Computed values

- Rh(CH2CHCH2)(CH2CHCH)* fragmentation step giving Rh(CH2CHCH2)* + CH2CHCH* on an Rh(100) slab: RPBE//rev-vdW-DF2 activation barrier from the adsorbed reactant 0.09 eV
- the reaction CH2CCHC(CH2)O* → CH2C(O)CHCCH* + H* on Al-terminated NiAl(100): RPBE//rev-vdW-DF2 activation barrier from the adsorbed reactant 0.72 eV
- the reaction CH3CH(CH3)OH* → CH3CH(CH2)OH* + H* on Mo(110) precovered with 1.8 CH2CHCHCH2 per nm², 1.12 nm² cell: optB88-vdW//rev-vdW-DF2 (remark: the same calculation in rev-vdW-DF2 missed its lab check on clean surfaces' barriers; the layer has a lower arrangement that the search missed) activation barrier from the adsorbed reactant 0.69 eV, energy of the transition state less that on the clean surface, both relative to the gas 0.12 eV
- the reaction CCHCHCHCHC* → CCHCHCHCC* + H* on Ir(100): RPBE//rev-vdW-DF2 activation barrier from the adsorbed reactant 0.54 eV
- reaction Al(C2H5)2(Cp)* → Al(C2H5)2* + (Cp)* on Al-terminated θ-CuAl2(001): rev-vdW-DF2 (remark: this method missed its lab check; an adsorbate's ring lies on the surface, and has nearly left its metal) activation barrier from the adsorbed reactant 0.25 eV
- acetylacetonate release SiI2OC(CH3)(CHC(CH3)(O))* → acac* + SiI2* on mixed Co/Si-terminated CoSi2(110), acac: acetylacetonate: r²SCAN+rVV10//rev-vdW-DF2 (remark: the same calculation in rev-vdW-DF2 missed its lab check) activation barrier from the adsorbed reactant 0.51 eV
- Si3H8* → SiH3SiH2SiH2* + H* on Si-terminated TaSi2(10-12) with 11.8 Si/nm² preadsorbed, 1.53 nm² cell: RPBE//rev-vdW-DF2 (remark: the reactant is unbound in this method, so this means little) activation barrier from the adsorbed reactant 0.47 eV
- reaction CH3C(O)CHC(CH2)O* → CH3C(O)CHCCH2* + O* on Si-terminated IrSi(011) (axes b < a < c) precovered with 2.5 OH per nm², 1.57 nm² cell: rev-vdW-DF2 (remark: this method missed its lab check on clean surfaces' barriers) activation barrier from the adsorbed reactant 1.27 eV, reverse activation barrier from the separately adsorbed products 0.54 eV, energy of the transition state less that on the clean surface, both relative to the gas -0.12 eV
- process Hf(NH3)I4(a) → Hf(NH2)(HI)I3(a) at the Hf/N-terminated HfN(100) surface: rev-vdW-DF2 (remark: this method missed its lab check) activation barrier from the adsorbed reactant 1.54 eV
- SiF2(CH3)2* fragmentation step giving SiF2CH3* + CH3* on an Pt(111) slab: r²SCAN+rVV10//rev-vdW-DF2 (remark: the same calculation in rev-vdW-DF2 missed its lab check) activation barrier from the adsorbed reactant 0.99 eV, energy of the transition state relative to the gas-phase reactant 0.45 eV
- Ti(CH3)Cl3* → Ti(CH2)Cl3* + H* step on Al-terminated Al3Ti(110) at a C2H5 precoverage of 5.7 nm⁻², 1.4 nm² cell: RPBE//rev-vdW-DF2 (remark: an adsorbed state may be short-lived; the layer rearranges into a higher form than its reference, and a lower one may exist; a lower path may have been missed; the reactant is unbound in this method, so this means little) activation barrier from the adsorbed reactant 3.39 eV
- Ta(CH3)3Cl2(ads) → Ta(CH3)2Cl2(ads) + CH3(ads) on the Al-terminated (110) surface of Al3Ta at a CH3 precoverage of 7.2 nm⁻², 1.4 nm² cell: rev-vdW-DF2 (remark: this method missed its lab check on clean surfaces' barriers; the layer has a lower arrangement that the search missed; the barrier may be too high, as the path starts above the reactants' lowest state; the layer rearranges into a higher form than its reference, and a lower one may exist; a lower path may have been missed; only an estimate, as no saddle converged; DFT didn't follow the whole path) activation barrier from the adsorbed reactant 1.41 eV, energy of the transition state relative to the gas-phase reactant 1.06 eV
- reaction Ru(EtCp)(dmpd)* → Ru(CH3C(CH)CHC(CH2)CH3)(EtCp)* + H* on Ru(10-15) precovered with 11.8 H per nm², 1.69 nm² cell, dmpd: 2,4-dimethylpentadienyl: r²SCAN+rVV10//rev-vdW-DF2 (remark: the same calculation in rev-vdW-DF2 missed its lab check on clean surfaces' barriers) activation barrier from the adsorbed reactant 0.12 eV, energy of the transition state relative to the gas-phase reactant -3.17 eV, energy of the transition state less that on the clean surface, both relative to the gas 1.17 eV
- CH2CO* dissociating into CH2* and CO* on Si-terminated RhSi (MnP type) (011) (indexed with b < a < c) precovered with 15.2 Si per square nanometre, 1.58 nm² cell: r²SCAN+rVV10//rev-vdW-DF2 (remark: the same calculation in rev-vdW-DF2 missed its lab check on clean surfaces' barriers) activation barrier from the adsorbed reactant 1.94 eV, energy of the transition state relative to the gas-phase reactant -0.21 eV
- SiF2CH3* → SiFCH3* + F* on Si-terminated HfSi(210) (b < c < a): r²SCAN+rVV10//rev-vdW-DF2 (remark: the same calculation in rev-vdW-DF2 missed its lab check) activation barrier from the adsorbed reactant 0.30 eV
- SiHI2(a) → SiHI(a) + I(a) on the Si-terminated (110) face of Mo5Si3: RPBE//rev-vdW-DF2 activation barrier from the adsorbed reactant 0.48 eV